rev-vdW-DF2 gives Nb_3 on bare Si(100)-p(2×2) featuring buckled surface dimers, no passivation (lowest-energy isomer identified, without surface reaction) (remark: the same calculation in r2SCAN+rVV10 missed its lab check; may include a change of the surface itself; an atom lies within the surface; a much lower form may have been missed; rests on an intact structure that is metastable against reacting with the surface; the flat form isn't level) an energy per atom above the bulk-metal reference of 0.91 eV. r2SCAN+rVV10 predicts that Co_5 cluster on α-cristobalite SiO₂(101) with 4.9 single silanols per nm² (lowest-energy isomer identified, without surface reaction) (remark: this method missed its lab check; rests on an intact structure that is metastable against reacting with the surface; the reference is hcp Co, though this method puts fcc lower) has an energy per atom above the bulk-metal reference of 2.47 eV. r2SCAN+rVV10 gives a 5-atom Co cluster on bare CoSi2(111), ending in a Si-Co-Si trilayer (lowest form found, unreacted with the surface) (remark: this method missed its lab check; the flat form isn't level; the reference is hcp Co, though this method puts fcc lower) an energy per atom above the bulk-metal reference of 0.13 eV. r2SCAN+rVV10 predicts that a 4-atom Co cluster on the hydroxylated m-HfO₂ (1̄11) surface, with terminal and bridging OH coverages of 2.3 and 2.3 nm⁻² (lowest-energy isomer identified, without surface reaction) (remark: this method missed its lab check; the reference is hcp Co, though this method puts fcc lower) has an energy per atom above the bulk-metal reference of 1.90 eV.